ordered Sr0.5Ca0.5O2 [C2, monoclinic] / DFT (PBEsol) / static dielectric constant 9.1
In5PAs3Sb [Imm2, orthorhombic] / PET-MAD-S 1.6+D3(BJ) (machine-learned potential) / volume 28.6 Å³/atom
CdAuSn [F-43m] / DFT (PBEsol) / formation energy -0.21 eV/atom
KTiF2BrCl [I4/mmm] / DFT (PBEsol) / formation energy -2.47 eV/atom